Simulation summary

| Compound | Space group | System | Method | Remark | Result |
|---|---|---|---|---|---|
| TiMoMn4 | F-43m | Cu substituting for Mn, 1 in 16 | optB86b-vdW | - | density of electronic states g(E) within roughly 0.4 eV on either side of the Fermi level 1.351 states/eV per atom |
| monoclinic Pt$_3$SnS$_2$Se$_6$ | Pm | 2D form, 2 ML | r2SCAN+D3(BJ) | doubtful | valence band maximum below the vacuum level 5.93 eV |
| tetragonal MoW$_4$Ta$_3$ | P4/mmm | bismuth dopant on a tantalum site (BiTa) (site 2 of 2), substitution level 1/12 | PBEsol+DMFT | - | largest local d moment surviving at long times in the paramagnet 0.075 Bohr magnetons; max. d-shell μ$_{inst}$ 1.716 Bohr magnetons |
| rhombohedral Ir$_3$Ru(11$\bar{2}$0) slab | R$\bar{3}$m | 5.4 Å thick film | PBEsol | - | work function 4.96 eV |
| tetragonal LaNaCs$_2$Br$_5$Cl | I4mm | - | PBEsol | - | highest zone-center phonon frequency of the computed cell 247.8 cm-1 |
| orthorhombic Zn$_6$RuIrLa$_8$ | Cmmm | - | PET-OMat-S (machine-learned potential) | - | highest zone-center phonon frequency of the computed cell 146.1 cm-1; alloy formation enthalpy from the I4/mmm parent compounds La$_4$RuZn$_3$ and La$_4$IrZn$_3$ -0.317 meV per atom |
| cubic MnCs$_2$Br$_6$ | Fm$\bar{3}$m | - | PBEsol | - | atomic volume 32.5 Å³/atom |
| AgRhTi$_4$ | - | (110)-oriented film, thickness ≈ 8 Å | HSE06 | - | theoretical electronic band gap 0.00 eV |